r²SCAN+rVV10 run on (101)-oriented alpha-cristobalite SiO2 with 4.9 Q3 Si-OH surface sites per nm², band of the O-H stretch of hydrogen-bonded OH bonded to Si (one mode per cell) at the reacting site after the step O-Ru(C5H5)* + HCOOH → O-Ru(O2CH)* + CpH (earlier: RuCp2 binds at O-H and loses Cp as CpH), 1.6 nm² cell (remark: not checked against measurements; the product may have lower forms) finished: infrared intensity (per cell, field normal to the surface) = 210 km/mol